HSE06 predicts that the tantalum–lutetium complex (Ta_{Hf}–Lu_{Hf}) in monoclinic hafnium oxide (charge +1, spin 1/2, about C1 symmetry, nucleus: Hf with 7 O at 2.03 to 2.29 Å, 2.14 Å from the atom with the most spin) (remark: the isotropic part lacks core polarization) has a ¹⁷⁷Hf A-tensor eigenvalue of smallest magnitude of -16.9 MHz, a hafnium-177 hyperfine interaction tensor eigenvalue with the middle absolute value of -17.9 MHz and a hafnium-177 hyperfine interaction tensor eigenvalue farthest from zero of -19.8 MHz.